{"compound": "gas-phase formation of Pt(CH₂CHCH₂)(C₂H₅) and Zn(CH₂CHCH₂)(C₂H₅) from Pt(CH₂CHCH₂)₂ and Zn(C₂H₅)₂ via ligand exchange", "method": "transition-state theory with Eckart tunneling on PW6B95-D3(BJ)//ωB97X-D3(BJ)", "remark": "not checked against measurements", "log10 of the high-pressure-limit rate constant (cm³ molecule⁻¹ s⁻¹) at 100 °C": -21.5, "log10 of the high-pressure-limit rate constant (cm³ molecule⁻¹ s⁻¹) at 200 °C": -19.9, "log10 of the high-pressure-limit rate constant (cm³ molecule⁻¹ s⁻¹) at 300 °C": -19.1, "log10 of the high-pressure-limit rate constant (cm³ molecule⁻¹ s⁻¹) at 400 °C": -18.5}
{"compound": "4H-SiC", "space_group": "P63mc", "system": "Pd on Si's site, on the hexagonal site of Si, net spin 1 μB at charge +1 and 2 μB at charge 0", "method": "DD-r²SCAN", "remark": "such values missed their lab check", "photoluminescence linewidth at 0 K for recombination of a conduction-band electron with the defect in charge state +1 [eV]": 0.35, "emission bandwidth at 0 K for hole capture by a center of charge 0 [eV]": 0.33}
{"compound": "chain-C6 adsorbed on Si-terminated C54-TiSi2(111)", "system": "chain-C6: a chain of bare carbon atoms", "method": "rev-vdW-DF2", "remark": "this method missed its lab check; the surface itself rearranges", "formation energy relative to CH₄(g) and H₂(g) [eV]": 9.79}
{"compound": "Si₂₇C₁₈O₄₅H₅₄ model of organosilicate glass (SiCOH) with a methyl-to-silicon ratio of 2:3", "system": "reaction Si-O + HF → Si-F + H-O of one molecule with one Si-O bond, at a typical Si–O–Si linkage of 145°, breaking bond 1.61 Å, target Si bonded to 4 O, leaving O to 2 Si", "method": "transition-state theory on r²SCAN+rVV10", "remark": "not checked against measurements; the glass is a bond-switching model; the highest of 2 saddles; no tunnelling or back reaction", "log10 of the attempt frequency in s⁻¹ at 25 °C, including the zero-point energy factor": 12.4, "lg k at 400 °C (rate constant k in s⁻¹, reactant molecule already beside the bond)": 1.7, "log₁₀ of the pseudo-first-order rate constant per bond in s⁻¹, in equilibrium with gas at 1 bar and 400 °C": -1.5, "log10 of the attempt frequency in s⁻¹ at 400 °C, including the zero-point energy factor": 11.8, "lg k at 900 °C (rate constant k in s⁻¹, reactant molecule already beside the bond)": 5.8, "log₁₀ of the pseudo-first-order rate constant per bond in s⁻¹, in equilibrium with gas at 1 bar and 900 °C": 1.4}
{"compound": "interstitial Al in amorphous Ti₄₂Si₈N₅₀", "system": "optimized from starting points in the largest free-volume pockets, avg. over sites", "method": "RPBE on r²SCAN geometries", "remark": "not checked against measurements; a learned potential made the glass", "solution energy relative to bulk Al [eV]": -0.08}
{"compound": "rutile-type TiO₂ with 1 substitutional Al on the Ti sublattice and 1 interstitial H per 8-formula-unit cell", "system": "most stable ordering in the search, (110) layer under 0% equibiaxial strain, P1 phase, a ≤ b along the ideal rutile axes, evaluated for one domain at constant strain and 0 K", "method": "GGA-PBEsol", "remark": "the same calculation in r2SCAN+rVV10 missed its lab check; the cell is polar, so this may be a frozen ferroelectric's response; undoped rutile TiO2 comes out much too soft", "lowest principal static dielectric constant": 80.0, "intermediate principal static dielectric constant": 95.4, "static relative permittivity εr (maximum principal value)": 185}
{"compound": "Al(CH₃CH(CH₂)CH₃)3* on Al/Sc-terminated Al₃Sc(111)", "method": "rev-vdW-DF2", "adsorption-induced change in zero-point energy [eV]": -0.03, "Bader charge on the adsorbate (net) [e]": -0.33, "adsorbate-induced work function change, one adsorbate per 2.03 nm² [eV]": -0.30, "highest adsorbate normal-mode frequency (harmonic approximation) [1/cm]": 3017}
{"compound": "amorphous phase of InGaZnO₄ (3 K/ps quench)", "system": "O atom (neighbours Zn at 2.05 Å (which has 5 O), In at 2.10 Å (5 O), Zn at 2.14 Å (6 O), In at 2.45 Å (5 O); 2.91 Å from the defect) at an O vacancy (charge +1; the missing O was bonded to 3 In; nearest metals In at 1.8 Å, In at 2.3 Å, In at 2.4 Å, Ga at 2.9 Å and Ga at 3.5 Å)", "method": "r²SCAN", "remark": "not checked against measurements; a learned potential made the glass; it may ionize in a larger cell; this form is never the stable one in HSE06", "¹⁷O a_iso [MHz]": -90.0, "¹⁷O hyperfine tensor eigenvalue closest to zero [MHz]": -76.0, "¹⁷O hyperfine coupling Ayy (intermediate-magnitude principal value) [MHz]": -76.0, "¹⁷O hyperfine coupling Azz (largest-magnitude principal value) [MHz]": -118}